First-principles data

crystal & symmetry & system & theory & mean atomic volume [Å3/atom] \\
\hline
Ti$_2$ZnN MAX phase & - & -1% (0001) biaxial strain & CHGNet 0.3.0 (machine-learned potential) & 13.1 \\
Sn$_4$Si$_2$TeSe & P$\bar{6}$m2, #187 & - & HSE12 & 24.6 \\
Mg$_2$Ag$_3$Cd$_3$ & P$\bar{6}$m2, #187 & under uniaxial strain of +1.6% in the [1$\bar{1}$00] direction & r2SCAN meta-GGA & 19.1 \\
PtPd$_2$Zn$_6$ & C2/m, #12 & - & r2SCAN meta-GGA & 14.0 \\